Computed values

excess Sb atom in non-crystalline SiO2, in the +1 charge state, mean over the most stable site of each cell; r2SCAN meta-GGA (remark: a learned potential made the glass); Bader charge of Sb 0.95 e; net spin moment 1.5 μB